Formula	Case	Theory	Remark	Result
dimerized Si(100)-(2×1) slab bearing one OH per dimer along one side of the row and one H per dimer along the other	reaction Si-H* + Ru(EtCp)2 → Si-Ru(EtCp)* + EtCpH (Ru(EtCp)2 = bis(ethylcyclopentadienyl)ruthenium) at a full inhibitor layer of (dimethylamino)trimethylsilane (bound by SiMe3(NMe2) + H* → SiC3H9* + C2H7N; 3.4 per nm²), less one molecule per cell,, A = 1.18 nm², P = 10 Pa	transition-state theory on rev-vdW-DF2//r2SCAN+rVV10	not checked against measurements; with estimated vibrations	activation energy for reaction out of the adsorbed state from the Arrhenius equation at 250 °C 3.45 eV; log10[k(250 °C)/s⁻¹] for the adsorbed precursor state reacting -22.1; log10 of the reverse rate constant in s⁻¹ at 250 °C 3.6; log10 of the reactive sticking coefficient at 250 °C -33.0
amorphous HfO2 with 6.7 OH/nm²	reaction O-H* + Hf(MeCp)2Me(OMe) → O-Hf(MeCp)2(OMe)* + CH4 (Hf(MeCp)2Me(OMe) = methoxo(methyl)bis(methylcyclopentadienyl)hafnium) at a full inhibitor layer of butylphosphonic acid (bound by BuPO3H2 + OH* → PC4H10O3* + H2O; 3.3 per nm²), less one molecule per cell,, A = 1.19 nm², P = 10 Pa	transition-state theory on optB88-vdW//r2SCAN+rVV10	not checked against measurements; an unconfirmed saddle; one patch of a glass that a learned potential made; with estimated vibrations	activation energy for reaction out of the adsorbed state from the Arrhenius equation at 250 °C 0.86 eV; log10[k(250 °C)/s⁻¹] for the adsorbed precursor state reacting 3.2; log10 of the reactive sticking coefficient at 250 °C -2.1
hydroxylated m-ZrO2(-111) with 4.5 × 10¹⁴ bridging OH/cm²	reaction [C2H5O]* + Hf(NMe2)4 → NMe2* + [C2H5O]Hf(NMe2)3 (Hf(NMe2)4 = tetrakis(dimethylamido)hafnium) at a full inhibitor layer of ethanol (bound by EtOH + OH* → C2H5O* + H2O; 4.5 per nm²), A = 1.33 nm², P = 10 Pa	transition-state theory on optB88-vdW//r2SCAN+rVV10	not checked against measurements; from a constrained structure, not a true saddle; with estimated vibrations	activation energy for reaction out of the adsorbed state from the Arrhenius equation at 250 °C 1.56 eV; log10[k(250 °C)/s⁻¹] for the adsorbed precursor state reacting -8.0; log10 of the reactive sticking coefficient at 250 °C -20.0
clean (110) surface of molybdenum	reaction Ru(EtCp)2 → C14H17Ru* + H* (by C-H scission; Ru(EtCp)2 = bis(ethylcyclopentadienyl)ruthenium) at a full inhibitor layer of ethanol (bound by EtOH → C2H5O* + ½ H2; 5.9 per nm²), less one molecule per cell,, A = 1.54 nm², P = 10 Pa	transition-state theory on rev-vdW-DF2//r2SCAN+rVV10	not checked against measurements; the reference layer relaxed to a lower form; with estimated vibrations	activation energy for reaction out of the adsorbed state from the Arrhenius equation at 250 °C 0.87 eV; log10[k(250 °C)/s⁻¹] for the adsorbed precursor state reacting 4.5; log10 of the reverse rate constant in s⁻¹ at 250 °C 1.9; log10 of the reactive sticking coefficient at 250 °C -9.2
clean (111) surface of copper	reaction C2H3O2* + H2O → AcOH + OH* at a full inhibitor layer of acetic acid (bound by AcOH → C2H3O2* + ½ H2; 6.7 per nm²), A = 1.48 nm², P = 10 Pa	transition-state theory on r2SCAN+rVV10	this method missed its lab check on layers' densities and losses; includes a rearrangement of the surface; other bonds change too	activation energy for reaction out of the adsorbed state from the Arrhenius equation at 250 °C 0.38 eV; log10 of the first-order pre-exponential factor for reaction of the adsorbed species in s⁻¹ at 250 °C 12.7; log10[k(250 °C)/s⁻¹] for the adsorbed precursor state reacting 9.0
amorphous Si3N4 with 4.3×10¹⁴ cm⁻² NH2 and 4.3×10¹⁴ cm⁻² NH	reaction NH2* + phenol → OPh* + NH3, A = 1.16 nm², P = 10 Pa	transition-state theory on HSE06-D3(BJ)//r2SCAN+rVV10	r2SCAN+rVV10 missed its lab check on sticking probabilities; its edge-sharing tetrahedra may be unusually reactive; one patch of a glass that a learned potential made; the slab has a lower form; with estimated vibrations	activation energy for reaction out of the adsorbed state from the Arrhenius equation at 250 °C 1.25 eV; log10[k(250 °C)/s⁻¹] for the adsorbed precursor state reacting 0.3; log10 of the reverse rate constant in s⁻¹ at 250 °C -0.5; log10 of the reactive sticking coefficient at 250 °C -7.0
bare Co(0001)	reaction Ru(tmm)(CO)3 → C7H5O3Ru* + H* (by C-H scission; Ru(tmm)(CO)3 = tricarbonyl(trimethylenemethane)ruthenium), 0.84 nm² cell, gas at 10 Pa	transition-state theory on optB88-vdW//r2SCAN+rVV10	r2SCAN+rVV10 missed its lab check on sticking probabilities; the adsorbed molecule has a nearly broken bond; with estimated vibrations	activation energy for reaction out of the adsorbed state from the Arrhenius equation at 250 °C 0.45 eV; log10[k(250 °C)/s⁻¹] for the adsorbed precursor state reacting 8.9
native oxide of tungsten, modeled as amorphous WO3 with 4.1 OH per nm²	reaction O-H* + HfCl4 → O-HfCl3* + HCl at a full inhibitor layer of bis(dimethylamino)dimethylsilane (bound by SiMe2(NMe2)2 + 2 H* → SiC4H13N* + C2H7N; 2.0 per nm²), less one molecule per cell,, A = 1.46 nm², P = 10 Pa	transition-state theory on r2SCAN+rVV10	not checked against measurements; an unconfirmed saddle; one patch of a glass that a learned potential made; with estimated vibrations	activation energy for reaction out of the adsorbed state from the Arrhenius equation at 250 °C 0.61 eV; log10 of the first-order pre-exponential factor for reaction of the adsorbed species in s⁻¹ at 250 °C 13.1; log10[k(250 °C)/s⁻¹] for the adsorbed precursor state reacting 7.3; log10 of the reverse rate constant in s⁻¹ at 250 °C 6.6; log10 of the reactive sticking coefficient at 250 °C 0.0
amorphous Ta2O5 with 4.7 OH/nm²	reaction O-H* + RuCp2 → O-Ru(C5H5)* + CpH (RuCp2 = bis(cyclopentadienyl)ruthenium), A = 1.27 nm², P = 10 Pa	transition-state theory on HSE06-D3(BJ)//r2SCAN+rVV10	r2SCAN+rVV10 missed its lab check on sticking probabilities; one patch of a glass that a learned potential made; the slab has a lower form	activation energy for reaction out of the adsorbed state from the Arrhenius equation at 250 °C 1.53 eV; log10[k(250 °C)/s⁻¹] for the adsorbed precursor state reacting -2.7; log10 of the reverse rate constant in s⁻¹ at 250 °C 9.8; log10 of the reactive sticking coefficient at 250 °C -11.0
amorphous Al2O3 with 7.2 OH/nm²	reaction [C2H5O]* + Mo(CO)6 → [C2H5O]Mo(CO)5* + CO at a full inhibitor layer of ethanol (bound by EtOH + OH* → C2H5O* + H2O; 5.4 per nm²), less one molecule per cell,, A = 1.11 nm², P = 10 Pa	transition-state theory on HSE06-D3(BJ)//r2SCAN+rVV10	not checked against measurements; one patch of a glass that a learned potential made; the slab has a lower form; with estimated vibrations	activation energy for reaction out of the adsorbed state from the Arrhenius equation at 250 °C 1.94 eV; log10[k(250 °C)/s⁻¹] for the adsorbed precursor state reacting -5.6; log10 of the reverse rate constant in s⁻¹ at 250 °C 6.6; log10 of the reactive sticking coefficient at 250 °C -16.2
amorphous SiO2 with 4.1 OH per nm²	reaction O-H* + SiMe3(OMe) → O-SiMe3* + MeOH (SiMe3(OMe) = methoxytrimethylsilane), 1.45 nm² cell, gas at 10 Pa	transition-state theory on rev-vdW-DF2//r2SCAN+rVV10	this method missed its lab check on sticking probabilities; one patch of a glass that a learned potential made; the slab has a lower form	activation energy for reaction out of the adsorbed state from the Arrhenius equation at 250 °C 1.44 eV; log10[k(250 °C)/s⁻¹] for the adsorbed precursor state reacting -2.4; log10 of the reverse rate constant in s⁻¹ at 250 °C -0.8; log10 of the reactive sticking coefficient at 250 °C -12.2
clean (0001) surface of ruthenium	reaction Ru(acac)2(CO)2 → C12H13O6Ru* + H* (by C-H scission; Ru(acac)2(CO)2 = bis(acetylacetonato)dicarbonylruthenium), A = 1.57 nm², P = 10 Pa	transition-state theory on rev-vdW-DF2//r2SCAN+rVV10	this method missed its lab check on sticking probabilities; the adsorbed molecule has a nearly broken bond; with estimated vibrations	activation energy for reaction out of the adsorbed state from the Arrhenius equation at 250 °C 0.70 eV; log10[k(250 °C)/s⁻¹] for the adsorbed precursor state reacting 5.3
pristine TiN(100)	reaction MoO2Cl2 → MoO2Cl2* (between the inhibitors) at a full inhibitor layer of benzotriazole (bound by benzotriazole → C6H4N3* + ½ H2; 5.0 per nm²), less one molecule per cell,, A = 1.78 nm², P = 10 Pa	transition-state theory on r2SCAN+rVV10	not checked against measurements; from a constrained structure, not a true saddle; its electronic state is in doubt; the top may be a constrained point on the way into the layer; with estimated vibrations	activation energy for reaction out of the adsorbed state from the Arrhenius equation at 400 °C 0.99 eV; log10 of the first-order pre-exponential factor for reaction of the adsorbed species in s⁻¹ at 400 °C 10.9; log10[k(400 °C)/s⁻¹] for the adsorbed precursor state reacting 3.5
OH-covered wurtzite CoO(0001) (5.7 bridging OH/nm²) as a model for the native oxide on Co	reaction Ru(EtCp)2 → C14H17Ru* + H* (by C-H scission, and then H2O leaves to the gas; Ru(EtCp)2 = bis(ethylcyclopentadienyl)ruthenium) at a full inhibitor layer of aniline (bound by aniline + OH* → C6H6N* + H2O; 3.6 per nm²), less one molecule per cell,, A = 1.40 nm², P = 10 Pa	transition-state theory on r2SCAN+rVV10	not checked against measurements; an unconfirmed saddle; the reference layer relaxed to a lower form; with estimated vibrations	activation energy for reaction out of the adsorbed state from the Arrhenius equation at 250 °C 1.83 eV; log10 of the first-order pre-exponential factor for reaction of the adsorbed species in s⁻¹ at 250 °C 12.4; log10[k(250 °C)/s⁻¹] for the adsorbed precursor state reacting -5.2; log10 of the reactive sticking coefficient at 250 °C -20.1
bare W(110)	reaction Mo(CO)6 → Mo(CO)5* + CO* at a full inhibitor layer of ethanethiol (bound by EtSH → C2H5S* + ½ H2; 6.1 per nm²), less one molecule per cell,, 1.48 nm² cell, gas at 10 Pa	transition-state theory on rev-vdW-DF2//r2SCAN+rVV10	not checked against measurements; from a constrained structure, not a true saddle; the inhibitors move aside, over an unknown barrier; the top may be a constrained point on the way into the layer; with estimated vibrations	activation energy for reaction out of the adsorbed state from the Arrhenius equation at 250 °C 0.28 eV; log10[k(250 °C)/s⁻¹] for the adsorbed precursor state reacting 9.4; log10 of the reactive sticking coefficient at 250 °C -6.0
amorphous TiO2 with 4.1 OH/nm²	reaction O-H* + Ru(tmm)(CO)3 → O-Ru(CO)3(tmm·H)* (Ru(tmm)(CO)3 = tricarbonyl(trimethylenemethane)ruthenium) at a full inhibitor layer of acetylacetone (enol) (bound by Hacac + OH* → C5H7O2* + H2O; 2.0 per nm²), less one molecule per cell,, A = 1.46 nm², P = 10 Pa	transition-state theory on rev-vdW-DF2//r2SCAN+rVV10	not checked against measurements; one patch of a glass that a learned potential made; with estimated vibrations	activation energy for reaction out of the adsorbed state from the Arrhenius equation at 250 °C 1.00 eV; log10[k(250 °C)/s⁻¹] for the adsorbed precursor state reacting 3.1; log10 of the reverse rate constant in s⁻¹ at 250 °C 6.6; log10(forward TOF / s⁻¹) at 250 °C, without the back reaction -5.4